Calculated properties

Task: estimate the r2SCAN+rVV10 result for the (001) face of SnInCuSe₄ in I4̄ (terminated by a half layer of Sn over 2 Se).
Answer: average surface energy 0.57 J/m^2 and average of the principal surface stresses (mean of both faces, tension positive) 0.9 N/m

Q: What does r²SCAN give for the (100) surface of Th2Pd2In in P4/mbm (ending in In over Pd and, on the other side, ending in Pd over Th)?
A: The average surface energy is 1.36 J/m^2 and the average of the principal surface stresses (mean of both faces, tension positive) is 1.1 N/m.

Q: What does r²SCAN give for the (001) face of Ga₃Rh₄Ti in P4/mmm (terminated by a half layer of Ga over 2 Rh)?
A: The average surface energy is 1.56 J/m^2 and the average of the principal surface stresses (mean of both faces, tension positive) is 0.7 N/m.

Task: estimate the r²SCAN result for the (101̄1) face of In₃La₉C₂ in P3̄m1 (terminated by La₃In₃ over La₆C₂ and, on the other side, terminated by La₆C₂ over La₃In₃).
Answer: average surface energy 0.82 J/m^2 and average of the principal surface stresses (mean of both faces, tension positive) 0.9 N/m

Task: estimate the r²SCAN result for the (001) surface of Ti2V2Ru in I4/mmm (ending in Ti over Ru and, on the other side, ending in V over V).
Answer: average surface energy 2.36 J/m^2 and average of the principal surface stresses (mean of both faces, tension positive) 2.5 N/m

Task: estimate the r²SCAN result for the (0001) surface of HfRuGe in P-62m (ending in Hf3Ge over Ru3Ge2 and, on the other side, ending in Ru3Ge2 over Hf3Ge).
Answer: average surface energy 2.45 J/m^2 and average of the principal surface stresses (mean of both faces, tension positive) 1.8 N/m

Q: What does r²SCAN give for the (001) surface of LaPt2B2C in I4/mmm (ending in B over 2 Pt and, on the other side, ending in LaC over B)?
A: The average surface energy is 1.81 J/m^2 and the average of the principal surface stresses (mean of both faces, tension positive) is 1.0 N/m.

Task: estimate the r²SCAN result for the (100) face of Ga₂ZnCo₃ in P4/mmm (terminated by 3 Co over ZnGa₂ and, on the other side, terminated by ZnGa₂ over 3 Co).
Answer: average surface energy 2.05 J/m^2 and average of the principal surface stresses (mean of both faces, tension positive) 2.1 N/m

Q: What does r²SCAN give for the (101̄1) face of Cu₄KAs₂ in R3̄m (terminated by Cu over Cu and, on the other side, terminated by As over Cu)?
A: The average surface energy is 0.89 J/m^2 and the average of the principal surface stresses (mean of both faces, tension positive) is 0.0 N/m.

Task: estimate the r²SCAN result for the (010) face of Ir₂TaGe₂ in Pnnm (terminated by Ge over Ir and, on the other side, terminated by Ta over IrGe).
Answer: average surface energy 2.22 J/m^2 and average of the principal surface stresses (mean of both faces, tension positive) 1.2 N/m

Q: What does r²SCAN give for the (011) surface of Ba2YCu2CoO7 in Pmmm (ending in half a plane of Ba over CuO and, on the other side, ending in half a plane of Ba over O)?
A: The average surface energy is 0.97 J/m^2 and the average of the principal surface stresses (mean of both faces, tension positive) is 1.5 N/m.

Q: What does r²SCAN give for the (0001) face of NiMoP in P6̄2m (terminated by Ni₃P₂ over Mo₃P and, on the other side, terminated by Mo₃P over Ni₃P₂)?
A: The average surface energy is 2.40 J/m^2 and the average of the principal surface stresses (mean of both faces, tension positive) is 2.4 N/m.

Q: What does r²SCAN give for the (100) face of SnAlZn₂Rh₄ in P4/mmm (terminated by Rh₂ZnAl over Rh₂ZnSn and, on the other side, terminated by Rh₂ZnSn over Rh₂ZnAl)?
A: The average surface energy is 1.76 J/m^2 and the average of the principal surface stresses (mean of both faces, tension positive) is 2.9 N/m.

Q: What does r²SCAN give for the (10-14) surface of Sr3Lu4O9 in R3 (ending in O over Sr and, on the other side, ending in Lu over O)?
A: The average surface energy is 1.37 J/m^2 and the average of the principal surface stresses (mean of both faces, tension positive) is 1.0 N/m.

Task: estimate the r²SCAN result for the (001) face of Au₂Mg₃Sc in Pmc2₁ (terminated by a half layer of Mg over Sc and, on the other side, terminated by a half layer of Mg over Mg and Au).
Answer: average surface energy 1.06 J/m^2 and average of the principal surface stresses (mean of both faces, tension positive) 1.3 N/m

Task: estimate the r²SCAN result for the (111) face of AgCu₄U in F4̄3m (terminated by a half layer of Ag over 3 Cu and, on the other side, terminated by a half layer of Ag over Cu).
Answer: average surface energy 1.49 J/m^2 and average of the principal surface stresses (mean of both faces, tension positive) 1.2 N/m

Q: What does r²SCAN give for the (001) face of Sc₄AsS₂ in Cmcm (terminated by Sc over S, Sc and S and, on the other side, terminated by ScAs over Sc)?
A: The average surface energy is 1.22 J/m^2 and the average of the principal surface stresses (mean of both faces, tension positive) is 0.4 N/m.

Task: estimate the r2SCAN+rVV10 result for the (111) face of rock-salt yttrium monotelluride in Fm3̄m (terminated by Y over Te and, on the other side, terminated by Te over Y).
Answer: average surface energy 1.06 J/m^2 and average of the principal surface stresses (mean of both faces, tension positive) 0.8 N/m

Task: estimate the r²SCAN result for the (112̄1) face of CdCuPr in P6̄2m (terminated by a half layer of CuCd over 2 Cu and, on the other side, terminated by a half layer of CuCd over Pr).
Answer: average surface energy 1.04 J/m^2 and average of the principal surface stresses (mean of both faces, tension positive) 0.6 N/m

Task: estimate the r²SCAN result for the (01-12) surface of 51R-SiC in R3m (ending in C (out of Si3C3) over SiC (out of Si5C5), Si2C2 (out of Si3C3), half a plane of Si2C2 and Si2C2 and, on the other side, ending in half a plane of Si2C2 over SiC (out of Si3C3), Si4C4 (out of Si5C5), Si3C2 (out of Si3C3) and Si2C2).
Answer: average surface energy 3.50 J/m^2 and average of the principal surface stresses (mean of both faces, tension positive) 0.1 N/m
Measurements on SiC (phase not stated) find a mean surface energy of 2.8 J/m² (ceramic).

Q: What does r²SCAN give for the (112̄1) face of dinickel silicide in P6̄2m (terminated by 2 Si over 2 Ni and, on the other side, terminated by Si over Ni)?
A: The average surface energy is 1.93 J/m^2 and the average of the principal surface stresses (mean of both faces, tension positive) is 2.6 N/m.

Q: What does r2SCAN+rVV10 give for the (001) face of Ge₂AsTe₄ in C2/m (terminated by Ge over Te and, on the other side, terminated by Te over As)?
A: The average surface energy is 0.33 J/m^2 and the average of the principal surface stresses (mean of both faces, tension positive) is 0.5 N/m.

Q: What does r²SCAN give for the (100) face of infinite-layer NiLaO₂ (terminated by LaO over NiO and, on the other side, terminated by NiO over LaO)?
A: The average surface energy is 1.50 J/m^2 and the average of the principal surface stresses (mean of both faces, tension positive) is 2.3 N/m.

Task: estimate the r2SCAN+rVV10 result for the (110) face of SnZnCu₂Te₃Se in Cm (terminated by a half layer of Zn over Te).
Answer: average surface energy 0.56 J/m^2 and average of the principal surface stresses (mean of both faces, tension positive) 0.0 N/m